{"compound": "cubic Na2 O1", "space_group": "Fd3̄m", "system": "+1% biaxial strain in the (111) plane", "method": "HSE06", "computed minimum direct band gap [eV]": 2.356, "strain energy E_s [meV/atom]": 0.516, "mean biaxial stress (tension positive) [GPa]": 0.205}
{"compound": "trigonal Hf1 S6 Ti2", "space_group": "P3̄1m", "method": "evGW0@r²SCAN", "computed minimum direct band gap [eV]": 1.954}
{"compound": "orthorhombic Ir1 O4 Ta1", "space_group": "Pmn2₁", "method": "HSE06", "computed minimum direct band gap [eV]": 0.674}
{"compound": "Cs3K2AgSb2", "space_group": "R-3m", "system": "-3.6% biaxial strain in the (10-10) plane", "method": "HSE06", "computed minimum direct band gap [eV]": 2.001, "strain energy E_s [meV/atom]": 12.26, "mean biaxial stress (tension positive) [GPa]": -1.348}